Crystal  Functional  Remark  Shortest distance to an Cu atom at the transition state of the lowest-barrier hop [Å]  h_TS of the easiest hop (zero at the clean surface's outermost atom) [Å]  q_Bader at the saddle point of the easiest hop [e]  Absolute value of the Hirshfeld-projected spin moment on the adatom, easiest-hop TS [μ_B]
a single Mo adatom on Cu(111) with Ir in a quarter of its top layer  r2SCAN+rVV10  the added element's arrangement is assumed  2.31  1.68  0.61  3.38